First-principles data

Zn₃STe₂ [C222], -0.75% (001) biaxial strain by Stillinger-Weber (force field) (remark: doubtful: it relaxed to a cell whose proportions differ from the given one's by over 8%) → energy relative to the unstrained structure 0.776 meV atom⁻¹, direction-averaged in-plane stress σip (positive for tension) -0.692 GPa
NbP2 [C2/m], +3% biaxial strain in the (001) plane by r²SCAN → energy relative to the unstrained structure 24.93 meV atom⁻¹, direction-averaged in-plane stress σip (positive for tension) 7.895 GPa
InBPSb [P3m1], -2.4% uniaxial strain along [1-100] by MACE-MPA-0 (machine-learned potential) → energy relative to the unstrained structure 3.251 meV atom⁻¹, σ (uniaxial, tension positive) -1.954 GPa
AlSnIr₂Fe₂Ti₂ [P4̄m2], -1% uniaxial deformation along [110] by MACE-MPA-0 (machine-learned potential) → energy relative to the unstrained structure 0.620 meV atom⁻¹, σ (uniaxial, tension positive) -1.422 GPa